Simulation summary

- Sn2Pb3Se4Te in I4mm: PET-MAD-S 1.6 (machine-learned potential) min. optical phonon freq. at Γ (imag. as negative) -64.93 cm^-1
- HgZn₂SeTe₂ in I4̄m2: PET-OMat-S (machine-learned potential) min. optical phonon freq. at Γ (imag. as negative) 27.84 cm^-1
- CuIn4GaS8 in F-43m: PET-OMAD-S (machine-learned potential) min. optical phonon freq. at Γ (imag. as negative) 39.54 cm^-1
- ordered MgSe₀.₂₅Te₀.₇₅ in P3m1, -1% (0001) biaxial strain: PBE min. optical phonon freq. at Γ (imag. as negative) 30.87 cm^-1, average high-frequency dielectric constant 5.340, long-wavelength index of refraction (isotropic average) 2.311
- La₃Pt₃Sb₄ in I4̄3d: PET-MAD-S 1.6 (machine-learned potential) min. optical phonon freq. at Γ (imag. as negative) 40.73 cm^-1
- In₂Ga₃AlP₆ in P3m1: SevenNet-l3i5 (machine-learned potential) min. optical phonon freq. at Γ (imag. as negative) 40.65 cm^-1
- YSc₂N₃ in Immm: PBEsol min. optical phonon freq. at Γ (imag. as negative) 161.4 cm^-1
- B3 zinc monoxide, +2% (111) biaxial strain: r2SCAN (remark: doubtful) min. optical phonon freq. at Γ (imag. as negative) 375.4 cm^-1
- α-Zr₂N₂S: PBEsol min. optical phonon freq. at Γ (imag. as negative) 161.6 cm^-1
- SnMoS4 in P-6m2, +1% biaxial strain in the (0001) plane: PBE+D3(BJ) min. optical phonon freq. at Γ (imag. as negative) 27.18 cm^-1
- InGaPAs in R3m: PET-MAD-S 1.6 (machine-learned potential) min. optical phonon freq. at Γ (imag. as negative) 60.18 cm^-1
- Li₂SnN₂ in P3̄m1, +3.38% shear deformation between [0001] and [11̄00]: r²SCAN+rVV10 min. optical phonon freq. at Γ (imag. as negative) 256.9 cm^-1
- TaMoRe₂ in P2/m: PET-MAD-S 1.6 (machine-learned potential) min. optical phonon freq. at Γ (imag. as negative) 75.28 cm^-1
- PtS2 in P-3m1, -1% biaxial strain in the (0001) plane: GFN1-xTB (tight binding) min. optical phonon freq. at Γ (imag. as negative) -291.7 cm^-1
- Fe₃Ag in Pm3̄m: EAM (force field) min. optical phonon freq. at Γ (imag. as negative) 124.8 cm^-1
- ordered W₀.₂₅Mo₀.₇₅S₁.₂₅Se₀.₇₅ in Pm, uniaxially strained by +3% along [010]: PBE+D3(BJ) min. optical phonon freq. at Γ (imag. as negative) 29.52 cm^-1, average high-frequency dielectric constant 13.21, long-wavelength index of refraction (isotropic average) 3.634